Compound & Space group & Method & Remark & Result \\
\hline
SnCdSc & I4/mmm & r2SCAN+rVV10 & - & mean surface energy of the equilibrium shape 0.99 J/m²; flatness of the equilibrium shape 1.13; elongation of the equilibrium shape 1; sphericity of the equilibrium shape 0.89; formation energy of a 5 nm particle -0.289 eV per atom \\
LaZn3Ge & Cmcm & PBEsol & - & mean surface energy of the equilibrium shape 1.15 J/m²; share of the equilibrium shape on its main form of face 35 %; flatness of the equilibrium shape 1.09; elongation of the equilibrium shape 1.02; sphericity of the equilibrium shape 0.95; formation energy of a 5 nm particle -0.325 eV per atom \\
Sc2MnNi3 & R-3m & r2SCAN & - & mean surface energy of the equilibrium shape 1.905 J/m²; flatness of the equilibrium shape 1.01; elongation of the equilibrium shape 1; sphericity of the equilibrium shape 0.98; formation energy of a 5 nm particle -0.228 eV per atom \\
VZrSi & I4/mmm & r2SCAN & - & mean surface energy of the equilibrium shape 2.159 J/m²; flatness of the equilibrium shape 1.12; elongation of the equilibrium shape 1; sphericity of the equilibrium shape 0.93; formation energy of a 5 nm particle -0.509 eV per atom \\
Sc3Zn & Pm-3m & r2SCAN & with most of the surface rearranged & mean surface energy of the equilibrium shape 1.164 J/m²; flatness of the equilibrium shape 1; elongation of the equilibrium shape 1; sphericity of the equilibrium shape 0.96; formation energy of a 5 nm particle 0.094 eV per atom \\
Zr$_3$SiO & Cmcm & r2SCAN+rVV10 & - & mean surface energy of the equilibrium shape 2.02 J/m²; share of the equilibrium shape on its main form of face 36 %; flatness of the equilibrium shape 1.08; elongation of the equilibrium shape 1.17; sphericity of the equilibrium shape 0.94; formation energy of a 5 nm particle -1.413 eV per atom \\
AuCu3-type Ga$_3$Sc & - & LDA & - & mean surface energy of the equilibrium shape 1.089 J/m²; share of the equilibrium shape on its main form of face 79 %; flatness of the equilibrium shape 1; elongation of the equilibrium shape 1; sphericity of the equilibrium shape 0.91; formation energy of a 5 nm particle -0.428 eV per atom \\
MgCaSb & P4/nmm & r2SCAN+rVV10 & - & mean surface energy of the equilibrium shape 0.46 J/m²; share of the equilibrium shape on its main form of face 68 %; flatness of the equilibrium shape 1; elongation of the equilibrium shape 1.03; sphericity of the equilibrium shape 0.91; formation energy of a 5 nm particle -0.618 eV per atom \\
Rh$_3$NiY$_4$ & Pm & r2SCAN & - & mean surface energy of the equilibrium shape 1.19 J/m²; share of the equilibrium shape on its main form of face 29 %; flatness of the equilibrium shape 1.136; elongation of the equilibrium shape 1.07; sphericity of the equilibrium shape 0.90; formation energy of a 5 nm particle -0.509 eV per atom \\
Zr$_2$YN$_3$ & P-3m1 & r2SCAN & - & mean surface energy of the equilibrium shape 1.453 J/m²; share of the equilibrium shape on its main form of face 99 %; flatness of the equilibrium shape 1; elongation of the equilibrium shape 1; sphericity of the equilibrium shape 0.81; formation energy of a 5 nm particle -1.785 eV per atom \\
dmitryivanovite (monocalcium aluminate) & - & r2SCAN & with most of the surface rearranged & mean surface energy of the equilibrium shape 1.53 J/m²; share of the equilibrium shape on its main form of face 14 %; flatness of the equilibrium shape 1.13; elongation of the equilibrium shape 1.04; sphericity of the equilibrium shape 0.96; formation energy of a 5 nm particle -3.167 eV per atom \\
CuNb$_2$Si$_2$ & C2/m & r2SCAN & - & mean surface energy of the equilibrium shape 1.88 J/m²; share of the equilibrium shape on its main form of face 19 %; flatness of the equilibrium shape 1.092; elongation of the equilibrium shape 1.03; sphericity of the equilibrium shape 0.94; formation energy of a 5 nm particle -0.304 eV per atom \\